Calculated properties

alpha-quartz O$_2$Si (P3$_2$21, #154), B$_{\mathrm{Si}}$, charge -1, C2 symmetry, local vibrational mode: the highest of 2, in a phonon gap by RPBE at r²SCAN's lattice (remark: its lab check passed, but had no case like this; may lie within the host's longitudinal optical band) => vibrational frequency in the harmonic approximation 884 cm^-1
Si(100)-(2×1) surface made up of H–Si–Si–NH$_2$ dimers with all NH$_2$ groups on one side of the row, band of the Si-H stretch of SiH bonded to three Si (one mode per cell) at the reacting site before the step N-H* + SiMe3(NMe2) → N-SiMe3* + HNMe2, 1.2 nm² per periodic cell by r²SCAN+rVV10 => vibrational frequency in the harmonic approximation 2124 cm^-1, anharmonic frequency (Morse estimate) 2042 cm^-1, ω$_{harm}$ (D in place of H) 1527 cm^-1